With GLLB-SC, we obtain for monoclinic ScAlSi<sub>2</sub>O<sub>7</sub> (#5) (ε<sub>biax</sub> = -1.5% in the (100) plane) a direction-averaged hole mass m<sub>h</sub> (harmonic mean) of 2.623 m0.